Within HSE06 on r2SCAN geometries, an In atom (bonded to 5 O at 2.08 to 2.24 Å) in a-InGaZnO$_4$ (low density, 4.75 g/cc) (quenched structure 6, no defects) (remark: such values missed their lab check, which had only other elements; a learned potential made the glass) is found to have an indium-115 quadrupolar coupling C_Q of 147 MHz.